Calculations on Au substituting for Ge (4-fold site) in titanite-type CaGe2O5 [C2/c] (1 in 8) with r2SCAN+D3(BJ)-ATM yield a total spin magnetic moment of the cell of 1 μB and a maximum spin magnetic moment on a single atom of 0.240 μB.

With HSE06, we obtain for Cu₄CdSn₃Bi₄ [P4̄3m] a theoretical energy band gap of 0.00 eV.

With r2SCAN+rVV10, we obtain for substitutional Bi on the Si site in zinc metasilicate (ZnSiO₃) [Ibam] (1/8 substitution) a total spin magnetic moment of the cell of 1 μB and a maximum spin magnetic moment on a single atom of 0.222 μB.

With HSE06, we obtain for CaLa₂Ag₆ [P6/mmm] an electronic DOS in a window of about ±0.4 eV centered on the Fermi energy of 0.573 states/eV per atom.

With PBEsol, we obtain for SrAg2GaSn [Imm2] an electronic DOS in a window of about ±0.2 eV centered on the Fermi energy of 0.480 states/eV per atom, an isotropic shear modulus μ (Hill approximation) of 23.38 GPa, a modulus of elasticity (Hill average) of 62.36 GPa, a νH of 0.334, an aggregate compressional wave velocity VP of 3.608 km s⁻¹ and a shear sound speed (polycrystalline) of 1.803 km s⁻¹.

Calculations on LaCoNiP2 [I-4m2] with HSE12 yield an electronic DOS in a window of about ±0.2 eV centered on the Fermi energy of 0.299 states/eV per atom, a DOS spin polarization near EF of 1.97 % and a maximum spin magnetic moment on a single atom of 1.792 μB.

With r2SCAN+D3(BJ), we obtain for a free-standing 2D crystal of vanadium oxyphosphate (VPO₅) [P4/nmm] (N = 2 layers) a cleavage energy Ecl of 0.40 J/m2.

Calculations on neutral Mo on the Te site (site 1 of 3) in Mo₄S₅Te₃ [Pm] (24-atom simulation cell) with HSE06+D3(BJ) yield a theoretical maximum bandgap in the neighbourhood of the Fermi energy of 0.622 eV, a theoretical gap between the highest occupied and lowest unoccupied levels of 0.622 eV, a total spin magnetic moment of the cell of 2 μB and a maximum spin magnetic moment on a single atom of 2.121 μB.

With PBEsol, we obtain for the neutral Zn vacancy in Ca₂Pt₃Zn [R3̄m] (24-atom simulation cell) an electronic DOS in a window of about ±0.4 eV centered on the Fermi energy of 0.436 states/eV per atom.

With GAM, we obtain for Au₆In₂BiSb₃ [Pm] (remark: doubtful: it includes the strain energy of another functional's geometry) a mixing enthalpy with respect to Cmcm Au₃InBi₂ and Cmcm Au₃InSb₂ of -1.564 meV per atom.

With PBEsol, we obtain for substitutional Se on the O site in zircon-type gadolinium vanadate (1/24 substitution) a total spin magnetic moment of the cell of 42 μB and a maximum spin magnetic moment on a single atom of 6.880 μB.

With HSE06, we obtain for the (110) face of Ta₄Rh₅In [P4/mmm] (8.1 Å thick film) a theoretical energy band gap of 0.00 eV.

Calculations on FePd₉Ag₂ [P4/mmm] with optPBE-vdW yield an electronic DOS in a window of about ±0.4 eV centered on the Fermi energy of 0.990 states/eV per atom, a DOS spin polarization near EF of -21.07 % and a maximum spin magnetic moment on a single atom of 3.235 μB.

With BEEF-vdW, we obtain for Sb₄TeSe₅ [Cm] an electron effective mass of 0.19 m_e.

With PBEsol, we obtain for a neutral Al-on-Si antisite in NaAlSi [P4/nmm] (24-atom cell) (remark: doubtful) an electronic DOS in a window of about ±0.4 eV centered on the Fermi energy of 0.185 states/eV per atom.

Calculations on a free-standing 2D crystal of WMoS₃Se [Pmn2₁] (number of layers: 1) with rVV10 (remark: doubtful) yield a VBM depth below vacuum of 6.01 eV.

With PBEsol, we obtain for BaCuSn [P63/mmc] an electronic DOS in a window of about ±0.4 eV centered on the Fermi energy of 0.735 states/eV per atom.

With WC, we obtain for the (10-10) surface of Ca2Pd6Ge3 [P-62m] (12.6 Å film) (remark: doubtful: it includes the strain energy of another functional's geometry) a surface formation energy of 1.13 J/m2.

With optB88-vdW, we obtain for a neutral Mg-on-Au antisite in Mg4Au2Sn [R-3m] (28-atom cell) an electronic DOS in a window of about ±0.4 eV centered on the Fermi energy of 0.321 states/eV per atom.

With BEEF-vdW, we obtain for the (100) surface of CeS2 [P4/nmm] (4.0 Å film) an E_vac − E_CBM of 5.94 eV.

With SevenNet-l3i5 (machine-learned potential), we obtain for the neutral Al vacancy (next to 3 Al, 12 Co and 1 Nb) in NbMoCo₈Al₂ [P3m1] (36-atom simulation cell, with respect to the elemental phases) an E_f of 2.30 eV.

Calculations on ilmenite cadmium metastannate [R3̄] with PBEsol yield a bulk modulus B0 of 145 GPa. When CdSnO3 (phase not stated) is measured, the bulk modulus is 185 GPa.

With HISS, we obtain for the (010) face of Ga₂AlB₂As₅ [Cm] (5.6 Å thick film) a theoretical minimum direct band gap of 1.053 eV.

With v2-sregTM, we obtain for molybdenum phosphide (MoP) [P3m1] an electronic DOS in a window of about ±0.4 eV centered on the Fermi energy of 0.413 states/eV per atom.

With PET-OMat-S (machine-learned potential), we obtain for substitutional Zn on the Cu site (site 2 of 2) in BaSrCu [P1] (1/12 substitution) a substitutional energy of -0.18 eV.

With rMS-RPBEl, we obtain for the (001) surface of IrSb2 [P21/c] (12.2 Å film) an electron work function of 4.41 eV.

With LDA, we obtain for the (110) surface of Pt4AgZn5 [P4/mmm] (8.0 Å film) an electron work function of 4.58 eV.

Calculations on the (100) face of CaFeNiSi₂ [I4̄m2] (7.7 Å thick film) with PBEsol yield an electron work function of 4.05 eV.

Calculations on substitutional Ta on the W site in C14 Be₂W [P6₃/mmc] (1/12 substitution) with r²SCAN yield an electronic DOS in a window of about ±0.4 eV centered on the Fermi energy of 0.240 states/eV per atom.

With PET-OMAD-S (machine-learned potential), we obtain for Y₅Sc₃P₈ [R3̄m] a mean atomic volume of 20.6 A^3/atom.

With HISS, we obtain for NiVO₄ [C2/c] a theoretical maximum bandgap in the neighbourhood of the Fermi energy of 1.933 eV, a theoretical gap between the highest occupied and lowest unoccupied levels of 1.933 eV and a maximum spin magnetic moment on a single atom of 0.921 μB.

With PBEsol+D3(BJ), we obtain for a neutral Ga-on-Al antisite (site 2 of 2) in Ga4Al2P3As3 [Pm] (24-atom cell) a theoretical maximum bandgap in the neighbourhood of the Fermi energy of 1.145 eV and a theoretical gap between the highest occupied and lowest unoccupied levels of 1.145 eV.